DFT results

| Crystal | Case | Method | Remark | Result |
|---|---|---|---|---|
| gas-phase reaction PCl2(NH2) → PCl2 + NH2 | - | a collision-limit estimate on CCSD(T)//PBE0-D3(BJ) | not checked against measurements | common logarithm of an upper bound on the high-pressure-limit rate constant in s⁻¹ at 200 °C -18.7; common logarithm of an upper bound on the high-pressure-limit rate constant in s⁻¹ at 300 °C -12.3; common logarithm of an upper bound on the high-pressure-limit rate constant in s⁻¹ at 400 °C -7.9 |
| amorphous Si3N4 with 4.3 NH2 and 4.3 NH per nm² | tricarbonyl(trimethylenemethane)ruthenium adsorbed on a full inhibitor layer of acetylacetone (enol) (bound by Hacac + NH2* → C5H7O2* + NH3; 3.4 per nm²), less one molecule per cell,, 1.16 nm² cell | transition-state theory on rev-vdW-DF2//r2SCAN+rVV10 | not checked against measurements; one patch of a glass that a learned potential made; the slab has a lower form; with estimated vibrations | log10[k_des,mol (s⁻¹)] at 150 °C 11.9 |
| CpH adsorbed on Si-terminated ZrSi2(021) (axes c < a < b) | - | detailed balance with unit sticking on optB88-vdW//rev-vdW-DF2 | the same calculation in rev-vdW-DF2 missed its lab check on binding energies | common logarithm of the desorption rate coefficient k_des in s⁻¹ at 200 °C 3.3; common logarithm of the desorption rate coefficient k_des in s⁻¹ at 300 °C 5.8; common logarithm of the desorption rate coefficient k_des in s⁻¹ at 400 °C 7.6 |
| freestanding HfO2 membrane with (010) faces and 4 cation layers, derived from the polar oIII polymorph (Pca2_1) | polar c axis, bare surfaces | HSE06 on r2SCAN+rVV10 geometries | not checked against measurements; it may have no barrier to the lower form; only metastable; the k-mesh can miss a band edge | E_vac − E_VBM averaged over both surfaces 8.16 eV; electron affinity E_vac − EC (avg. of both sides) 2.78 eV; calculated Eg (counting any surface states) 5.39 eV |
| amorphous indium-gallium-zinc oxide with a cation ratio of In:Ga:Zn = 3:2:1 | - | DD-PBE0 | a learned potential made the glass | ion-clamped dielectric constant 3.75 |
| the gas-phase ion-pair formation e⁻ + SbH2Me → SbHMe⁺ + H⁻ + e⁻ | - | CCSD(T)//ωB97X-D3(BJ) | not checked against measurements | thermochemical threshold Eth(0 K) 10.05 eV |
| uncovered (110) face of molybdenum | surface Mo atom (bonded to H and 10 Mo, and to C of the adsorbate; level with the adsorbate-free surface's top heavy atom) beside intact adsorbed butanal, at a coverage of 0.89/nm² | PBEsol ΔSCF on r2SCAN+rVV10 geometries | its lab check passed, but had no case like this | Fermi-referenced Mo 3d5/2 XPS binding energy calibrated to a single measured peak 227.69 eV; EB(Mo 3d5/2) − EB(substrate Mo 3d5/2) -0.21 eV |
| amorphous In-Ga-Zn oxide (In:Ga:Zn = 1:3:6) | Zn atom (bonded to 4 O at 1.95 to 2.07 Å), defect-free, quenched sample 3 | r²SCAN | such values missed their lab check; a learned potential made the glass | C_Q(⁶⁷Zn) 27.7 MHz; electric field gradient asymmetry parameter 0.39 |
| amorphous 1:2:1 indium-gallium-zinc oxide | O atom (bonded to 2 In and 1 Zn; 2.61 Å from the defect) at interstitial H (charge +1; as a hydroxyl; nearest metals Zn at 2.5 Å, Zn at 2.5 Å, Zn at 2.5 Å, Ga at 3.2 Å and Ga at 3.2 Å) | r²SCAN | not checked against measurements; a learned potential made the glass; without the cell's charged background, about 0.2 eV higher per unit of positive charge; with the core hole its sign may differ | initial-state O 1s core-level shift (CLS) from the mean O binding energy in the defect-free film 0.01 eV; initial-state chemical shift of the O 1s XPS binding energy from the same atom's defect-free value 0.06 eV |
| Al(C2H5)Cl2 adsorbed on Al/Ni-terminated NiAl(110) | - | rev-vdW-DF2 | this method missed its lab check on binding energies | harmonic-oscillator adsorption free energy at 10 Pa, 200 °C -0.31 eV; harmonic-oscillator adsorption free energy at 10 Pa, 300 °C -0.04 eV; harmonic-oscillator adsorption free energy at 10 Pa, 400 °C 0.23 eV |
| Hf_Si in δ-Ni2Si(100) (Ni termination, depth 0.6 Å) | indexed with b < a < c | RPBE on rescaled rev-vdW-DF2 geometries | the same calculation in rev-vdW-DF2 missed its lab check on pure metals; the clean slab may be magnetic | E_f(Hf_Si) with respect to solid Hf and Si 1.03 eV |
| a free-standing (100) film of 6 cation layers cut from rock salt (Fm-3m) AlN | bare | HSE06 on r2SCAN+rVV10 geometries | this method missed its lab check; the k-mesh can miss a band edge | ionisation energy from the bulk band edge (mean of both faces) 5.25 eV |
| AlN in the flat-layer P6_3/mmc-type hexagonal structure (planarity imposed), 25% of cation sites occupied by Yb | cell and ions relaxed to zero stress, single Al36Yb12N48 SQS cell | GGA-PBEsol | not checked against measurements | lattice constant a 3.449 Å; lattice parameter c 4.393 Å |
| amorphous 1:1:4 indium-gallium-zinc oxide | H atom (of a hydroxyl; nearest O at 0.968 and 2.75 Å; its O has Ga at 1.94 Å (which has 5 O), Zn at 2.03 Å (4 O)) at interstitial H (charge +1; as a hydroxyl; nearest metals Ga at 2.5 Å, Zn at 2.5 Å, Zn at 2.6 Å, Zn at 2.7 Å and In at 2.8 Å) | LAK on r2SCAN geometries | such values missed their lab check, which had only other elements; a learned potential made the glass | nuclear quadrupole coupling constant C_Q of ²H 0.297 MHz; electric field gradient asymmetry parameter 0.06 |
| O adlayer on the Al-terminated Al3Ta(110) surface | 1.4 nm² surface supercell | rev-vdW-DF2 | the surface itself rearranges; at best metastable in rev-vdW-DF2; may be far too high, as forms that rebuild the surface were set aside | Φ(θ = 22.2 nm⁻²) 6.31 eV |
| free pair of neutral boron and molybdenum atoms | state: lowest found, energy reference: free atoms | scalar-relativistic ωB97M-V | not checked against measurements | energy relative to the separated atoms at R = 0.125 Å 9730.4 eV; energy relative to the separated atoms at R = 0.15 Å 7028.9 eV; energy relative to the separated atoms at R = 0.2 Å 4114.1 eV; energy relative to the separated atoms at R = 0.25 Å 2669.9 eV; energy relative to the separated atoms at R = 0.3 Å 1794.5 eV; energy relative to the separated atoms at R = 0.35 Å 1229.8 eV |